DFT results

## beta-Ga2O3, carbon replacing oxygen, charge -2, at a 4-fold site of O, Cs symmetry, atom: the defect's C, with 4 Ga as neighbours
r2SCAN results
ωE (stiffest axis, all other atoms clamped): 884 cm-1
middle principal Einstein frequency of the atom with the rest of the lattice held fixed: 721 cm-1
lowest vibrational wavenumber from the single-atom partial Hessian (all other atoms frozen): 662 cm-1

## a-In–Ga–Zn–O with cation ratio In:Ga:Zn = 1:1:2, Ga atom (neighbours O at 1.87, 1.90, 1.93, 1.97 and 2.18 Å; nearest metal In at 2.94 Å; 2.25 Å from the defect) at interstitial H (charge +1; as a hydroxyl; nearest metals Ga at 2.3 Å, Zn at 2.4 Å, Zn at 2.5 Å, Zn at 2.6 Å and In at 3.1 Å)
HSE06 on r2SCAN geometries results
remark: such values missed their lab check; a learned potential made the glass
C_Q (e²qQ/h) of ⁷¹Ga: 13.3 MHz
EFG tensor asymmetry: 0.46

## an isolated pair of neutral Ca and Au atoms, lowest electronic state found, relative to the separate atoms
scalar-relativistic PBE0 results
remark: not checked against measurements
E_int at R = 2.2 Å: -1.449 eV

## zinc-blende SiGe, oxygen–phosphorus complex (O_i–P_Ge), ordered alloy, lowest-energy configuration for each charge state
HSE06 results
remark: a charge isn't stable at this strain; not checked against measurements
defect level (+1/-1) above Ev with +2% biaxial strain in the (001) plane, in the energetically preferred orientation: 0.821 eV

## W–O bond-breaking reaction of the WO3 model cluster WO2(OH)-OWO2OH with HO2⁻ (O–O bond retained) in water, plus 3 explicit H2O, etchant conc. 1 M, route beginning with attachment of the incoming group to the metal
LC-ωPBE-D3(BJ)/SMD//B3LYP-D4 results
remark: this method missed its lab check; the vibrations don't confirm a saddle; includes the metal's uptake of water; the metal may hold too few waters; forms with a further bridge, which can be much lower, were left out
Gibbs free energy of the first transition state (W-O bond formation) relative to the separated reactants at 25 °C: -74.3 kJ mol⁻¹

## zinc-blende GaAs (F-43m), vacancy of Ga, charge -1, spin 1, about C3v symmetry, nucleus: Ga with 4 As at 2.44 to 2.47 Å, 2.44 Å from the atom with the most spin, mean of 3 alike
HSE06 results
remark: probably depends on the cell's size; the isotropic part lacks core polarization
⁶⁹Ga isotropic hyperfine coupling: -21.7 MHz
dipolar hyperfine coupling T(⁶⁹Ga) (A∥ = A_iso + 2T): 1.35 MHz

## Cp adsorbed on Ni(111)
rev-vdW-DF2 results
remark: this method missed its lab check
reaction energy of formation from gaseous CH4 and gaseous H2: 4.16 eV

## cyclo[C(CH2CH3)(SiCl3)CHCHCHCH] adsorbed on Ni-terminated δ-Ni2Si(100) (axes b < a < c)
r2SCAN+rVV10//rev-vdW-DF2 results
remark: the same calculation in rev-vdW-DF2 missed its lab check on binding energies
adsorption free energy in the harmonic approximation at 200 °C and 10 Pa: -0.78 eV
adsorption free energy in the harmonic approximation at 300 °C and 10 Pa: -0.46 eV
adsorption free energy in the harmonic approximation at 400 °C and 10 Pa: -0.15 eV

## interstitial H in amorphous InGaZnO4 of low density (5.53 g/cm³), 168-atom sample no. 4, Fermi level at the conduction band minimum, against ½H2
HSE06 (relaxed in HSE06) results
remark: a learned potential made the glass; not checked against measurements
formation energy at the most stable site in charge state -1 (hydride only at charge -1): 0.41 eV

## intermediate in the aqueous cleavage of the As-O bond of As(OH)2-OAs(OH)2 (a cluster model of the native oxide of a III-V compound of As) by OH⁻, 3 further explicit waters, etchant at 1 mol/L, associative path; at this point: adduct
B3LYP-D4/C-PCM results
d(As–O) for the bond to the leaving group: 2.038 Å

## a-Si3N4 with an areal density of 4.3 per nm² for NH2 and 4.3 per nm² for NH, reaction N-H* + HfCl4 → N-HfCl3* + HCl at a full inhibitor layer of 1,2-ethanedithiol (bound by ethanedithiol + NH2* → C2H5S2* + NH3; 3.4 per nm²), surface cell area 1.16 nm²
HSE06-D3(BJ)//r2SCAN+rVV10 results
remark: not checked against measurements; its edge-sharing tetrahedra may be unusually reactive; one patch of a glass that a learned potential made; the reference layer relaxed to a lower form; the slab has a lower form
ΔE, separated reactants → separated products: 0.09 eV

## bare Mo(110) surface, reaction TaCl5 → TaCl4* + Cl* at a full inhibitor layer of (dimethylamino)trimethylsilane (bound by SiMe3(NMe2) → SiC5H14N* + ½ H2; 2.0 per nm²), less one molecule per cell,, A = 1.54 nm², P = 10 Pa
transition-state theory on optB88-vdW//r2SCAN+rVV10 results
remark: not checked against measurements; the product can fall back, so it assumes a further step that takes 1 s; with estimated vibrations
log10(net TOF / s⁻¹) at 250 °C, without competing reactions: 0.3
log10(net TOF / s⁻¹) at 400 °C, without competing reactions: 0.2
log10(net TOF / s⁻¹) at 550 °C, without competing reactions: 0.2

## aqueous [Cu(C6H5O7)(H2O)]²⁻ ion, roughly tetrahedral, singlet, ligand bound by 1 alcohol OH and 2 carboxyl O, protonated at coordinated alcohol O; ligand, in any protonation state: citrate
B3LYP-D4/C-PCM with no outer waters results
O–H distance for the bond involving the most positive hydrogen atom: 0.971 Å
zero-point vibrational energy: 369.5 kJ mol⁻¹
co-ordination number of the copper centre: 4

## atomic C adsorbed on Si-terminated tetragonal MoSi2(112)
r2SCAN+rVV10//rev-vdW-DF2 results
remark: the same calculation in rev-vdW-DF2 missed its lab check; the surface itself rearranges
reaction energy of formation from gaseous CH4 and gaseous H2: 2.50 eV

## aqueous conversion of [CoCl(OH)(H2O)3] (trigonal bipyramidal, quartet) to [CoCl(OH)(H2O)4] (octahedral, quartet), balancing H2O in the liquid state
r2SCAN-D4/SMD//B3LYP-D4 with no outer waters results
remark: not checked against measurements
standard-state Gibbs free energy change (25 °C): 8.6 kJ mol⁻¹

## a-SiO2 with an OH site density of 4.1 sites/nm², reaction [C2H3O2]* + Mo(C6H6)2 → [C2H3O2]Mo(C6H6)* + C6H6 at a full inhibitor layer of acetic acid (bound by AcOH + OH* → C2H3O2* + H2O; 3.4 per nm²), less one molecule per cell,, surface cell area 1.45 nm²
HSE06-D3(BJ)//r2SCAN+rVV10 results
remark: not checked against measurements; a structure isn't fully relaxed; one patch of a glass that a learned potential made; the slab has a lower form
ΔE, separated reactants → separated products: 1.51 eV